DFT results

* α-Al2O3 [R-3c], Ca on Al's site next to Cl on O's site, charge 0: r²SCAN (remark: such values missed their lab check, which had only other elements) Al 2p XPS binding energy shift from the pristine host (initial-state approximation, one atom 2.4 Å away from the defect center) -0.02 eV, Al 2p XPS binding energy shift from the pristine host (initial-state approximation, one atom 2.5 Å away from the defect center) 0.05 eV, Al 2p XPS binding energy shift from the pristine host (initial-state approximation, one atom 3.1 Å away from the defect center) 0.17 eV